Simulation summary

ZnMg₅Se₆ [R3] | SevenNet-l3i5 (machine-learned potential) | minimum optical phonon frequency ω_min at the Γ point (imaginary modes negative): 57.00 1/cm
CuEuSrO₄ [I4mm] | MACE-MPA-0 (machine-learned potential) | minimum optical phonon frequency ω_min at the Γ point (imaginary modes negative): 76.76 1/cm
Cd5S3Se2 [R3m], +2% biaxial strain in the (0001) plane | DFT (r2SCAN) | minimum optical phonon frequency ω_min at the Γ point (imaginary modes negative): 26.27 1/cm
TiHfMg₄S₈ [P222₁] | MACE-MPA-0+D3(BJ) (machine-learned potential) | minimum optical phonon frequency ω_min at the Γ point (imaginary modes negative): 42.26 1/cm